TaNbAsO7F (space group No. 38), with the lattice vectors of TaNbSbO7F by rMS-RPBEl => electronic density of states near the Fermi level (within about 0.4 eV) 0.219 states/eV per atom
Mo5Ge3 (space group No. 140), under +1.5% shear between [100] and [001] by HISS => electronic density of states near the Fermi level (within about 0.4 eV) 0.470 states/eV per atom
Ni5Cu4In2Sb (space group No. 156) by DFT-r2SCAN => electronic density of states near the Fermi level (within about 0.4 eV) 0.624 states/eV per atom
Hf4ZrMn5 (space group No. 123), FM state by DFT-PBEsol (remark: doubtful: the run may have ended in a false, metastable or unconverged electronic or spin state) => electronic density of states near the Fermi level (within about 0.4 eV) 1.369 states/eV per atom, spin polarisation in the vicinity of the Fermi level -27.29 %, largest local spin magnetic moment μ_spin 0.804 μ_B
MgScCuZn (space group No. 215) by DFT-PBEsol => electronic density of states near the Fermi level (within about 0.4 eV) 0.559 states/eV per atom
Zn6InO8 (space group Fm-3m), on the lattice of Cu6InO8 by DFT-r2SCAN (remark: doubtful: the average over energy may be far from the value at the Fermi level itself, and can even change the other way) => electronic density of states near the Fermi level (within about 0.4 eV) 0.271 states/eV per atom
Os3O6Br5Cl (space group Fmm2), +2% uniaxial strain along [100] by DFT (LDA) => electronic density of states near the Fermi level (within about 0.4 eV) 0.687 states/eV per atom
Pb3Si13 (space group No. 160), -1.5% axial strain in the [0001] direction by DFT-PBEsol => electronic density of states near the Fermi level (within about 0.4 eV) 0.157 states/eV per atom, strain energy 2.017 meV atom⁻¹, uniaxial tensile stress (negative in compression) -1.884 GPa
VSi2 (space group No. 62) by LAK => electronic density of states near the Fermi level (within about 0.4 eV) 0.556 states/eV per atom
Sr8Ir4CoPd3 (space group No. 160) by DFT (LDA) => electronic density of states near the Fermi level (within about 0.4 eV) 0.751 states/eV per atom, spin polarisation in the vicinity of the Fermi level -19.66 %, largest local spin magnetic moment μ_spin 1.260 μ_B
Ca2Ni6Cu3Ag (space group Imm2), -0.75% uniaxial strain along [001] by SOGGA => electronic density of states near the Fermi level (within about 0.4 eV) 0.989 states/eV per atom, strain energy 0.393 meV atom⁻¹, uniaxial tensile stress (negative in compression) -1.196 GPa
Hf3TiRh4Si4 (space group No. 6) by DFT-HSE06 => electronic density of states near the Fermi level (within about 0.4 eV) 0.502 states/eV per atom
Sn8Ge7Si (space group No. 156) by r²SCAN+D3(BJ) => electronic density of states near the Fermi level (within about 0.4 eV) 0.117 states/eV per atom
Sn6Ge5C (space group No. 156) by DFT-r2SCAN => electronic density of states near the Fermi level (within about 0.4 eV) 0.214 states/eV per atom
CoRuCu10 (space group Cm), Imm2 order by DFT-PBEsol => electronic density of states near the Fermi level (within about 0.4 eV) 0.623 states/eV per atom, spin polarisation in the vicinity of the Fermi level -23.55 %, largest local spin magnetic moment μ_spin 1.407 μ_B, energy relative to the ordered Cm structure -8.494 meV atom⁻¹
Hf2Te (space group No. 12), under biaxial strain of +3% in the (001) plane by MS-PBEl => electronic density of states near the Fermi level (within about 0.4 eV) 0.722 states/eV per atom
TaNbMo12 (space group No. 148), under biaxial strain of +1.5% in the (0001) plane by DFT-HSE06 => electronic density of states near the Fermi level (within about 0.4 eV) 0.417 states/eV per atom
Rh3Ni3Ru2Al8 (space group No. 123), P4/mmm site ordering, fraction of unlike pairs = 67% by r²SCAN+rVV10 => electronic density of states near the Fermi level (within about 0.4 eV) 0.357 states/eV per atom, ΔE relative to the P4/mmm ordered structure (50% unlike pairs) 12.54 meV atom⁻¹
MnFePtNi9 (space group No. 99), under biaxial strain of -3.6% in the (001) plane by DFT-PBEsol => electronic density of states near the Fermi level (within about 0.4 eV) 1.213 states/eV per atom, spin polarisation in the vicinity of the Fermi level -25.50 %, largest local spin magnetic moment μ_spin 3.095 μ_B, strain energy 29.13 meV atom⁻¹, direction-averaged in-plane stress σip (positive for tension) -12.86 GPa
NbMo3Se7Te (space group No. 156) by DFT (LDA) => electronic density of states near the Fermi level (within about 0.4 eV) 0.262 states/eV per atom
Si3C2Ge (space group No. 8), +1.5% biaxial (001) strain at constant perpendicular cell length by DFT-PBEsol => electronic density of states near the Fermi level (within about 0.4 eV) 0.139 states/eV per atom, strain energy 5.769 meV atom⁻¹, direction-averaged in-plane stress σip (positive for tension) 4.817 GPa
Na2VS2F (space group No. 12), at p = 4 GPa by DFT-PBEsol => electronic density of states near the Fermi level (within about 0.4 eV) 0.387 states/eV per atom, largest local spin magnetic moment μ_spin 1.003 μ_B
PbSi3 (space group P3m1) by MS-PBEl => electronic density of states near the Fermi level (within about 0.4 eV) 0.161 states/eV per atom
NiCu4 (space group No. 84) by MS1 => electronic density of states near the Fermi level (within about 0.4 eV) 0.514 states/eV per atom